Task: estimate the DFT (r2SCAN) result for Pca21-phase Hf0.5Zr0.5O2 with silicon on 3.12% of its cation sites and charge-uncompensated vacancies on 3.12% of its O sites (zero external stress, one Zr16Hf15SiO62 SQS supercell, one domain, index 1 for the long axis and 3 for the polar axis, pointing along P relative to fluorite) (remark: not checked against measurements).
Answer: elastic constant C11 342 GPa, elastic constant C22 360 GPa, elastic constant C33 371 GPa, elastic constant C23 118 GPa, elastic constant C13 99 GPa and elastic constant C12 121 GPa

Q: What does hybrid DFT (HSE06) give for N substituting for O, with F added, near the a-Al2O3/a-InGaZnO4 interface (0.2 Å from interface 1 on the amorphous InGaZnO4 side) (remark: one site in one model; includes a wider rearrangement of the stack; not checked against measurements)?
A: The F binding energy at fixed charge state q = +2 (free-atom reference, positive = bound) is 3.39 eV and the F binding energy at fixed charge state q = +1 (free-atom reference, positive = bound) is 3.65 eV.

Q: What does rev-vdW-DF2 on r²SCAN+rVV10 geometries give for one Bi atom on free-standing monolayer 1H-MoS2 with a 21.8° tilt boundary of pentagons and heptagons, with S-S bonds (remark: not checked against measurements; assumes that the spin changes freely)?
A: The penetration barrier through the sheet from the landing site is 2.31 eV.

Q: What does DFT (r2SCAN) give for ZrO2:Ge (6.25 cat%) in the monoclinic P21/c phase (in-plane cell vectors of the polar phase's (001) plane scaled by -2% biaxial strain, own orientation of lowest energy, one special quasi-random Zr30Ge2O64 cell) (remark: not checked against measurements)?
A: The relative energy with respect to the ferroelectric Pca2_1 film is -39.9 meV per formula unit.

Q: What does scalar-relativistic r²SCAN give for an isolated pair of neutral Hf and Ta atoms (lowest electronic state found, relative to the separate atoms) (remark: not checked against measurements)?
A: The interaction energy at a separation of 0.4 Å is 9984.4 eV, the interaction energy at a separation of 0.45 Å is 6948.3 eV, the interaction energy at a separation of 0.5 Å is 4896.8 eV, the interaction energy at a separation of 0.6 Å is 2496.6 eV, the interaction energy at a separation of 0.7 Å is 1331.1 eV and the interaction energy at a separation of 0.8 Å is 748.3 eV.

Task: estimate the PBEsol (partly with r²SCAN force constants) + T-matrix and Boltzmann transport result for a P substitutional on Ga in rhombohedral GaInZnO4 (R3m) (ordered host, 1×10²⁰ defects per cm³ in charge state +2, at 300 K, within the RTA, excluding free-carrier scattering) (remark: the same calculation in r2SCAN missed its lab check on dopants that give free carriers; the defect's scattering is probably a little low; the real, disordered material conducts heat much less well).
Answer: frequency up to which the spectral thermal conductivity integrates to 50% of κ_lat 1.4 THz and phonon mean free path Λ corresponding to a normalized cumulative thermal conductivity of 50% 220 nm

Q: What does DFT (r2SCAN) give for interstitial Al in a-SiCN:H with 21 at.% H (net charge +2, mean of per-cell minimum-energy sites) (remark: the glass is a bond-switching model; the guest binds to a flaw of the glass in some cells; charge or spin leaves the guest in some cells)?
A: The Bader charge on the Al atom is 2.46 e and the total magnetization is 1 μB.

Task: estimate the B2GP-PLYP-D3(BJ)//ωB97X-D3(BJ) result for the gas-phase ion-pair formation e⁻ + AlH3(NHMe2) → AlH2(NHMe2)⁺ + H⁻ + e⁻ (remark: not checked against measurements).
Answer: thermodynamic threshold (T = 0 K) 8.39 eV

Q: What does optB88-vdW//rev-vdW-DF2 give for *CH2CHO → *CHCHO + *H over W(110) (remark: the same calculation in rev-vdW-DF2 missed its lab check)?
A: The reaction barrier measured from the adsorbed reactant is 0.46 eV.

Q: What does rev-vdW-DF2 give for Sn in place of one Si atom 3.1 Å below the Ni-terminated δ-Ni2Si(100) surface (axes b < a < c)?
A: The h_Sn above the clean-surface top atomic plane is -3.04 Å, the deviation of the tin atom from the regular lattice position is 0.05 Å, the closest tin–nickel contact distance is 2.45 Å, the Sn Bader charge is 0.50 e and the maximum host-atom displacement is 0.25 Å.

Task: estimate the rev-vdW-DF2 result for SiH2CH3 adspecies on the Si-terminated (011) surface of IrSi (cell axes b < a < c).
Answer: q_Bader(ads) 0.55 e, ΔΦ (after minus before adsorption) at one adsorbate per 1.57 nm² -0.27 eV and highest-frequency harmonic mode of the adsorbate 3014 cm^-1

Q: What does hybrid DFT (HSE06) give for O-deficient site (V_O) with 2 H added, close to the a-HfO2/a-In2O3 interface (5.4 Å from interface 1 on the amorphous HfO2 side) (remark: one site in one model; a metastable level; this method missed its lab check)?
A: The thermodynamic charge-state transition energy (+1/0) measured from the valence band top of amorphous In2O3 is 1.39 eV.

Q: What does TASK on r²SCAN geometries give for SiGe (F-43m) with Sb on 0.926% of the Si sites (2.2×10²⁰ cm⁻³) (ordered alloy, periodic array of neutral dopants, at the undoped r2SCAN lattice, no spin-orbit coupling) (remark: not checked against measurements)?
A: The number of conduction-band electrons per donor is 1.

Q: What does DFT-PBEsol give for manganese at the coincidence-lattice interface between the (111) face of Cu and the (110) face of W (one impurity atom per 1.11 nm², near-coincidence match of 10:8 surface cells, in-plane rotation 5.3°, misfit accommodated by straining the tungsten -0.3% and -2.3%) (remark: not checked against measurements; an idealized interface, with no sites tried inside the W)?
A: The E_seg,min (from a bulk Cu substitutional site, negative if bound) is -0.25 eV.

Q: What does HSE06-D3(BJ)//r²SCAN+rVV10 give for the reaction O-H* + AsH3 → O-AsH2* + H2 on dried a-SiO2 with strained, exposed Si sites and 1.4 free OH/nm² (cell footprint 1.45 nm²) (remark: not checked against measurements; one patch of a glass that a learned potential made; the slab has a lower form)?
A: The E(adsorbed products) − E(separated reactants) is 0.18 eV, the reaction energy between isolated reactants and isolated products is 0.23 eV and the by-product desorption energy is 0.05 eV.

Q: What does LAK on r²SCAN geometries give for Si-doped β-Ga2O3 (C2/m, 4.17% of Ga sites substituted, 1.6×10²¹ cm⁻³) (neutral dopants periodically arranged on Cs sites with 4-fold oxygen coordination, undoped lattice constants from r2SCAN, SOC omitted) (remark: not checked against measurements)?
A: The Fermi level relative to the conduction band minimum of the undoped host at the same electron concentration with a jellium background is 1.343 eV.

Q: What does B2GP-PLYP-D3(BJ)//ωB97X-D3(BJ) give for gaseous Ni(NMe2) (name: (dimethylamido)nickel) (remark: not checked against measurements; spin-contaminated; an electronic state is unsure; a ground state's spin is unsure)?
A: The EA_adiab is 0.97 eV.

Q: What does r²SCAN+rVV10//rev-vdW-DF2 give for the surface reaction Ti(CH3)(NH3)Cl3_ads → Ti(CH3)Cl3_ads + NH3_ads at the N/Ti-terminated (100) surface of TiN (remark: this method puts whole depositions too far uphill)?
A: The energy of reaction with all species adsorbed separately is 0.03 eV.

Q: What does ωB97X-D3(BJ) give for gaseous AlMe3⁺ (doublet, cation of: trimethylaluminium (TMA))?
A: The shortest center-to-ligand Al-C distance is 1.916 Å, the maximum centre-to-ligand Al–C distance is 2.276 Å, the minimum C-Al-C angle is 104 ° and the ∠(C–Al–C)_max is 152 °.

Q: What does r²SCAN+rVV10 give for a single Pt adatom on a suspended As monolayer with the buckled hexagonal structure (remark: the same atoms are lower as another defect; such values missed their lab check)?
A: The acceptor level (-1/0) above Ev is 1.55 eV, the acceptor level (-1/0) below Ec is 0.37 eV and the ε(0/-1) − E_vac is -4.12 eV.

Task: estimate the r²SCAN-D4//ωB97X-D3(BJ) result for the reaction SiHFClI(g) → SiHFI(g) + Cl(g) (remark: not checked against measurements).
Answer: BDE(0 K) 4.63 eV

Task: estimate the PBE0-D3(BJ)//ωB97X-D3(BJ) result for the gas-phase dissociative ionization e⁻ + SnCl3(OiPr) → SnCl2(OiPr)⁺ + Cl + 2 e⁻ (remark: not checked against measurements).
Answer: thermodynamic threshold (T = 0 K) 11.60 eV

Q: What does r²SCAN+rVV10 give for an isolated slab with 6 metal-atom layers built from bulk non-polar Pbcn ZrO2 in the (100) orientation (indices based on a 5.0 × 5.6 × 5.2 Å unit cell, +3% in-plane biaxial strain, no adsorbates) (remark: not checked against measurements; the Pbcn crystal isn't quite a minimum; the k-mesh can miss a band edge)?
A: The electron affinity (EA) based on the bulk conduction band edge, averaged over the top and bottom surfaces is 3.02 eV.

Q: What does PBEsol on HSE06 geometries give for a N–C defect pair (N(i)–C(i)) in Si-I (0 charge state, S = 1/2, symmetry close to Cs)?
A: The total net spin on carbon atoms is 0.35 electrons, the total net spin on nitrogen atoms is 0.00 electrons and the total net spin on silicon atoms is 0.65 electrons.

Task: estimate the r²SCAN+rVV10 result for a neutral S atom on C's site in H-covered 4H-SiC(000-1) (0.98 nm² cell).
Answer: Hirshfeld charge of the S atom (in the fifth atomic layer) 0.07 e

Q: What does RPBE on rescaled r²SCAN geometries give for an extra O atom in amorphous Ti42Si8N50 (mean over cells, without zero-point energy) (remark: not checked against measurements; a saddle's energy may be too low, if the glass itself settled; for H in metallic glasses such barriers are mostly above the measured ones; a learned potential made the glass)?
A: The permeability activation energy EΦ per atom referenced to ³O2(g) is -1.42 eV and the diffusion energy barrier is 2.52 eV.

Task: estimate the r²SCAN+rVV10 result for SiH3 on unpassivated, bare Cu(111) (intact molecule, surface coverage 1.14 nm^-2).
Answer: slab deformation energy 0.06 eV, E(adsorbate in adsorbed geometry) − E(relaxed free adsorbate) 0.17 eV, interaction energy of the deformed adsorbate and surface -2.66 eV, ΔEc,nl on adsorption (nonlocal dispersion term) -0.23 eV, adsorption-induced change in zero-point energy 0.06 eV and largest harmonic wavenumber of the adsorbed species 2167 cm^-1

Task: estimate the r²SCAN+rVV10 result for polar orthorhombic Hf0.5Zr0.5O2 (space group Pca2_1) with 12.5% of the cations replaced by Sc and 12.5% by Nb (unstressed, one Hf12Zr12Sc4Nb4O64 SQS, uniform polarization inversion, SA-type oxygen displacement across the cation planes, Pbcm structure on the path) (remark: this method missed its lab check; real films switch at far lower fields).
Answer: ideal coercive field from the steepest point of the switching energy profile, forward 15.8 MV/cm and intrinsic coercive field for backward switching, from the steepest slope of the energy path 15.3 MV/cm

Q: What does r²SCAN ΔSCF on r²SCAN+rVV10 geometries give for a Cl atom (bonded to W; one of 3 alike) of intact adsorbed WCl6 on clean RuAl(110) (surface coverage 1.00 nm⁻²) (remark: not checked against measurements; at best metastable, as a reacted form is lower; a charge-transfer final state, so the main line may lie higher)?
A: The Cl 2p3/2 core-electron binding energy shift (ΔCEBE) relative to Cl bound to W in an isolated WCl6 molecule once the adsorbate-free substrate's work function is added is -3.02 eV and the core-hole screening part of the Cl 2p3/2 CLS relative to Cl bonded to W in an isolated WCl6 molecule, with the pre-adsorption surface work function added to the binding energy is -2.16 eV.

Task: estimate the DFT (r2SCAN) result for an O atom (bonded to 2 In and 2 Zn at 1.95 to 2.24 Å) in amorphous InGaZnO_x (In/Ga/Zn molar ratio 4/2/3) (defect-free, melt-quenched sample 2) (remark: such values missed their lab check; a learned potential made the glass).
Answer: electric quadrupole coupling constant C_Q of the O-17 nucleus 1.46 MHz and asymmetry parameter η of the electric field gradient tensor 0.66

Task: estimate the r²SCAN + defect scattering theory result for Fe on Cu's site in CuAl2 (I4/mcm) (remark: not checked against measurements; it's magnetic in only some functionals).
Answer: Δρ0,avg/c in the dilute limit 8.71 μΩ cm per at.%, dilute-limit defect resistivity per at.% for current along a 8.69 μΩ cm per at.% and specific residual resistivity along the c axis (dilute limit) 8.74 μΩ cm per at.%

Task: estimate the optB88-vdW//r²SCAN+rVV10 result for the reaction O-H* + Hf(OtBu)4 → O-Hf(OtBu)3* + tBuOH (Hf(OtBu)4 = tetrakis(tert-butoxo)hafnium) at a full inhibitor layer of acetic acid (bound by AcOH + OH* → C2H3O2* + H2O; 6.7 per nm²), less one molecule per cell, on amorphous HfO2 with 6.7 OH per nm² (1.19 nm² cell) (remark: not checked against measurements; a higher saddle may lie on the way; a surface atom is drawn up, over an unknown barrier; an unconfirmed saddle; crowded by its periodic images; one patch of a glass that a learned potential made).
Answer: activation barrier from the adsorbed state 1.21 eV